Calculated properties

[PBEsol] rhombohedral GdYPt2Sn2 in R3m: density = 10.17 g/cm^3, average nearest-neighbor distance = 2.839 Å, cell parameter a = 4.658 Å, length of lattice vector c = 22.78 Å, ⟨d⟩ from the Sn site to its 4 NNs = 2.851 Å